Computed values

bare cubic TaN(100), distorted, O atom (bonded to H and C, and to Ta of the surface; donating an H bond to O) of intact adsorbed acetylacetone (enol), coverage 0.65 per nm² / RPBE ΔSCF on r2SCAN+rVV10 geometries (remark: not checked against measurements; the thin slab distorts; the surface is metastable, as it has a lower form; the slab is probably too thin, so it may be 0.4 eV off; at best metastable, as a reacted form is lower) / core-level O 1s binding-energy shift (relative to O bonded to H and C in gaseous Hacac, after adding the adsorbate-free surface's work function): -2.31 eV
pristine anatase TiO$_{2}$(101), O atom (bonded to H and C, and to Ti of the surface) of intact adsorbed MeOH, adsorbate coverage of 0.86 per nm² / r2SCAN ΔSCF on r2SCAN+rVV10 geometries (remark: not checked against measurements) / ΔBE(O 1s) vs. O bonded to H and C in MeOH(g): 0.12 eV / initial-state part of the O 1s shift (relative to O bonded to H and C in gaseous MeOH): 2.11 eV / final-state (screening) part of the O 1s shift (relative to O bonded to H and C in gaseous MeOH): -1.99 eV
amorphous InGaZnO$_{4}$ with a low mass density of 4.75 g cm⁻³, O atom (of a hydroxyl; neighbours Ga at 2.07 Å (which has 5 O), Zn at 2.15 Å (4 O), In at 2.46 Å (5 O); H at 0.970 Å; 0.97 Å from the defect) at interstitial H (charge -1; as a hydroxyl; nearest metals Ga at 2.4 Å, Zn at 2.6 Å, In at 2.8 Å, Zn at 3.3 Å and Zn at 3.4 Å) / r2SCAN ΔSCF (remark: a learned potential made the glass; metals trap two of the electrons, and in HSE06 such forms are almost never as stable as charge +1; includes a lasting rearrangement of the glass; without the cell's charged background, about 0.2 eV higher per unit of positive charge) / O 1s core-level binding energy shift relative to the O average in the defect-free film: 1.35 eV
beta-Ga2O3 (C2/m), C on O's site next to N on O's site, charge +3, on the O site with 3 Ga at 1.84 to 1.94 Å, atom: O with 1 C at 1.38 Å and 2 Ga at 2.05 Å, 1.4 Å from the defect / PBEsol ΔSCF on r2SCAN geometries (remark: such values missed their lab check) / O 1s binding energy shift with respect to the corresponding site in the pristine bulk: 2.77 eV / O 1s BE shift referenced to the mean over O sites in the pristine host: 2.55 eV
amorphous In$_{3}$GaZn$_{2}$O$_{8}$ with an amorphous Al$_{2}$O$_{3}$ overlayer, O atom (bonded to 3 Al at 1.79 to 1.82 Å; 2.4 Å from the defect's centre; 5.0 Å into the amorphous Al2O3 from the interface) at an O vacancy (charge +2; 4.2 Å into the amorphous Al2O3 from the interface) in a stack / PBEsol ΔSCF on HSE06 geometries (remark: atoms' shifts narrowly missed their lab check; one small model of the interface; includes a wider rearrangement of the stack; includes this model's interface dipole) / ΔBE(O 1s) vs. the interior mean of defect-free amorphous In$_{3}$GaZn$_{2}$O$_{8}$: 1.90 eV / O 1s initial-state shift with respect to the average binding energy in the interior of the amorphous In$_{3}$GaZn$_{2}$O$_{8}$ without the defect: 0.40 eV / core-hole screening part of the oxygen 1s XPS peak shift from the mean position inside the defect-free amorphous In$_{3}$GaZn$_{2}$O$_{8}$ layer: 1.50 eV
cubic MgO (magnesium oxide) (Fm$\bar{3}$m), Ge$_\text{Mg}$ defect, charge 0, atom: O with 5 Mg at 2.02 to 2.13 Å and 1 Ge at 2.23 Å, 2.2 Å from the defect / r2SCAN ΔSCF (remark: such values missed their lab check) / binding-energy shift of the O 1s photoemission peak from its position in the defect-free material: -0.38 eV / initial-state contribution to the O 1s core-level shift relative to the perfect crystal: 0.14 eV / final-state term of the O 1s CLS (referenced to the defect-free bulk): -0.52 eV
a-InGaZnO (In:Ga:Zn = 2:1:1), O atom (of a hydroxyl; neighbours Ga at 1.98 Å (which has 4 O), Zn at 2.26 Å (5 O), In at 2.28 Å (6 O); H at 1.016 Å; 1.02 Å from the defect) at interstitial H (charge +1; as a hydroxyl; nearest metals Ga at 2.3 Å, Zn at 2.5 Å, In at 2.7 Å, Ga at 2.7 Å and Zn at 2.8 Å) / LAK ΔSCF on r2SCAN geometries (remark: a learned potential made the glass; without the cell's charged background, about 0.2 eV higher per unit of positive charge) / O 1s core-level binding energy shift relative to the O average in the defect-free film: 1.56 eV
non-crystalline Ga-Zn oxide of metal composition Ga:Zn = 2:1, O atom (neighbours Ga at 1.84 Å (which has 4 O), Ga at 1.84 Å (3 O), Zn at 1.96 Å (4 O); 2.39 Å from the defect) at an O vacancy holding one H (charge -1; as H on metal; the missing O was bonded to 3 Ga; nearest metals Ga at 1.8 Å, Ga at 2.4 Å, Ga at 2.5 Å, Ga at 2.6 Å and Zn at 3.0 Å) / r2SCAN ΔSCF (remark: not checked against measurements; a learned potential made the glass; metals trap two of the electrons, and in HSE06 such forms are almost never as stable as charge +1; without the cell's charged background, about 0.2 eV higher per unit of positive charge) / O 1s core-level binding energy shift relative to the O average in the defect-free film: -0.49 eV
amorphous HfO2 and amorphous SiO2 between TiN(001) electrodes with 1.7 more O per nm², O atom (bonded to 4 Hf at 2.08 to 2.49 Å; 3.6 Å from the defect's centre; 4.1 Å into the amorphous HfO2 from the electrode's outer plane) at interstitial N (2.1 Å into the amorphous HfO2 from the electrode's outer plane) in a stack / LAK ΔSCF on r2SCAN geometries (remark: atoms' shifts narrowly missed their lab check; one small model of the interface; includes a wider rearrangement of the stack; the shift's zero is unsure by a few tenths of an eV) / O 1s BE shift (reference: mean peak position in defect-free amorphous HfO$_{2}$, 3–5.5 Å from the metal): -0.49 eV
amorphous In-Ga-Zn oxide (In:Ga:Zn = 1:4:1), O atom (neighbours Zn at 1.84 Å (which has 4 O), Ga at 1.92 Å (5 O), Ga at 1.93 Å (5 O); 2.4 Å from the defect) at interstitial H (charge -1; as H on metal; nearest metals Ga at 1.6 Å, Ga at 2.5 Å, In at 2.7 Å, Ga at 2.9 Å and Ga at 3.4 Å) / HSE06 ΔSCF on r2SCAN geometries (remark: not checked against measurements; a learned potential made the glass; usually not the lowest form at this charge; without the cell's charged background, about 0.2 eV higher per unit of positive charge) / O 1s core-level binding energy shift relative to the O average in the defect-free film: -0.77 eV
SiO2 on Si(110), O atom (bonded to 1 H at 0.96 Å and 1 Si at 1.61 Å with an angle of 123°; 5.7 Å into the amorphous SiO2 from the interface) in a stack / HSE06 ΔSCF (remark: atoms' shifts narrowly missed their lab check; one small model of the interface) / O 1s chemical shift from the average binding energy in the bulk-like region of the amorphous SiO$_{2}$: 0.31 eV
Al$_{2}$O$_{3}$ on the cation-terminated In$_{0.5}$Ga$_{0.5}$As(001) surface, O atom (bonded to 3 Al at 1.77 to 1.80 Å; 5.1 Å into the amorphous Al2O3 from the interface) in a stack / PBEsol ΔSCF on HSE06 geometries (remark: atoms' shifts narrowly missed their lab check; one small model of the interface; the alloy is an ordered stand-in) / O 1s chemical shift from the average binding energy in the bulk-like region of the amorphous Al$_{2}$O$_{3}$: 0.35 eV / O 1s XPS shift (initial-state part, referenced to the average peak position inside the amorphous Al$_{2}$O$_{3}$ film): 0.31 eV / core-hole screening contribution to the O 1s shift with respect to the average line in the interior of the amorphous Al$_{2}$O$_{3}$: 0.04 eV
m-phase HfO$_{2}$(001) contacted on both sides by TaC(001), O atom (bonded to 3 Hf at 2.04 to 2.14 Å; 4.7 Å into the monoclinic HfO2(001) from the electrode's outer plane) in a stack / PBEsol ΔSCF on r2SCAN geometries (remark: atoms' shifts narrowly missed their lab check; one small model of the interface; the shift's zero is unsure by a few tenths of an eV) / O 1s core-level shift with respect to the mean binding energy 3–5.5 Å from the metal in m-HfO$_{2}$(001): -0.02 eV / initial-state O 1s CLS vs. the mean line in m-HfO$_{2}$(001) 3–5.5 Å from the metal: -0.01 eV / final-state (screening) contribution to the O 1s binding energy shift with respect to the average in monoclinic HfO$_{2}$(001) at 3–5.5 Å from the metal: -0.01 eV
amorphous In-Ga-Zn oxide (In:Ga:Zn = 3:1:2), O atom (neighbours In at 2.09 Å (which has 6 O), Zn at 2.15 Å (5 O), In at 2.21 Å (6 O), In at 2.29 Å (6 O)), defect-free, quenched sample 7 / HSE06 ΔSCF on r2SCAN geometries (remark: not checked against measurements; a learned potential made the glass) / O 1s core-level binding energy shift relative to the O average in the defect-free film: -0.48 eV
amorphous HfO$_{2}$ film with Ti$_{3}$AlC(001) top and bottom electrodes, O atom (bonded to 1 Al at 1.87 Å and 2 Hf at 2.10 to 2.11 Å; bonded to the added Al; 2.0 Å into the amorphous HfO2 from the electrode's outer plane) at Al on Ti's site (in the electrode's outer plane) in a stack / LAK ΔSCF on r2SCAN geometries (remark: atoms' shifts narrowly missed their lab check; one small model of the interface; the stack's own moments are left out; the shift's zero is unsure by a few tenths of an eV) / O 1s BE shift (reference: mean peak position in defect-free amorphous HfO$_{2}$, 3–5.5 Å from the metal): -0.02 eV
monoclinic HfO2(010) between W(110) electrodes, O atom (bonded to 1 W at 1.97 Å and 2 Hf at 2.02 to 2.07 Å; 2.0 Å into the monoclinic HfO2(010) from the electrode's outer plane) in a stack / PBEsol ΔSCF on r2SCAN geometries (remark: atoms' shifts narrowly missed their lab check; one small model of the interface; the shift's zero is unsure by a few tenths of an eV) / O 1s core-level shift with respect to the mean binding energy 3–5.5 Å from the metal in m-HfO$_{2}$(010): -0.34 eV / initial-state O 1s CLS vs. the mean line in m-HfO$_{2}$(010) 3–5.5 Å from the metal: 0.02 eV / final-state (screening) contribution to the O 1s binding energy shift with respect to the average in monoclinic HfO$_{2}$(010) at 3–5.5 Å from the metal: -0.36 eV